Calculated properties

[r2SCAN+rVV10] MoNiBi4 (space group P2_12_12, No. 18): net magnetic moment μ = 0.0 μ_B/atom
[r2SCAN meta-GGA] Pt6Si2P (space group I4/mmm, No. 139): net magnetic moment μ = 0.0 μ_B/atom
[r2SCAN+rVV10] Zn2TeSe (space group R3m, No. 160): net magnetic moment μ = 0.0 μ_B/atom
[r2SCAN meta-GGA] CaYO2 (space group R-3m): net magnetic moment μ = 0.0 μ_B/atom
[r2SCANh] Ga32BiAs8P23 (space group P-42m, No. 111): net magnetic moment μ = 0.0 μ_B/atom
[revTPSS] Ti2VN3 (space group C2/m, No. 12): net magnetic moment μ = 0.0 μ_B/atom
[r2SCAN+rVV10] Ca9Sb2Te6 (space group P-31m, No. 162): net magnetic moment μ = 0.0 μ_B/atom
[r2SCAN meta-GGA] Ir8Pd3Hg3CdGa3Al6 (space group P4mm, No. 99): net magnetic moment μ = 0.0 μ_B/atom
[r2SCAN meta-GGA] Ta3GaGe4As (space group C2, No. 5): net magnetic moment μ = 0.0 μ_B/atom
[r2SCAN meta-GGA] Cs2Zr27Bi18N18 (space group P-6m2, No. 187): net magnetic moment μ = 0.0 μ_B/atom
[r2SCAN+rVV10] Li4GeSe4 (space group Pnma, No. 62): net magnetic moment μ = 0.0 μ_B/atom
[r2SCAN+U] Sc2V3O6 (space group Pnma, No. 62): net magnetic moment μ = 0.0 μ_B/atom